PBEsol gives wurtzite CdSe (P6_3mc) (+6.75% shear strain between [0001] and [11-20]) an electron band mass of 0.05 mₑ. In the lab, unstrained CdSe (wurtzite, P63mc) shows an electron mass of 0.13 m_e (300 K).

r2SCAN predicts that CS14 (R-3m) (-1.5% biaxial strain in the (0001) plane) has an electron band mass of 0.68 mₑ.

WC predicts that Li4TiS4 (lithium titanium sulfide) (I-42m) has an electron band mass of 0.99 mₑ.

HSE06 gives Sr2NiPtO6 (strontium nickel platinum oxide) (P-3m1) (on the lattice of Ba2NiPtO6) an electron band mass of 1.40 mₑ.

r2SCAN predicts that InAg3P2O8 (C2/m) (+1.5% biaxial strain in the (001) plane) has an electron band mass of 0.43 mₑ.

LDA gives pyrite-type MgTe2 (Pa-3) an electron band mass of 0.39 mₑ.

r2SCAN predicts that spinel Ga2CdO4 (at 4 GPa) has an electron band mass of 0.24 mₑ.

mBJ gives LuCd2SbO6 (C2/m) (on the lattice of Ca2LuSbO6) an electron band mass of 0.34 mₑ.